compound & space group & case & functional & result \\
\hline
hcp palladium & P6_3/mmc & at a pressure of 4.5 GPa & LDA (VWN) & density of states within about 0.2 eV of the Fermi level 2.368 states/eV per atom; mean Fermi velocity 2.346 10⁵ m/s \\
orthorhombic NbTa2Ge6 & C222 & - & PBE & density of states within about 0.2 eV of the Fermi level 0.389 states/eV per atom \\